DFT results

adsorbed AlHCl on Al/Co-terminated CoAl(110) by rev-vdW-DF2 => shortest Al-Co distance (adsorbate Al, surface Co) 2.31 angstrom, shortest adsorbate-surface Al-Al bond length 2.78 angstrom, shortest H-Co distance (adsorbate H, surface Co) 1.53 angstrom, intramolecular Al–Cl bond length of the adsorbed species 2.10 angstrom, intramolecular Al–H bond length of the adsorbed species 2.00 angstrom